compound	symmetry	system	method	change in total supercell magnetisation on introducing a vacancy [μB]
FePd$_{3}$	I4/mmm	neutral vacant Fe site (Va$_\text{Fe}$)	r2SCAN	-3.13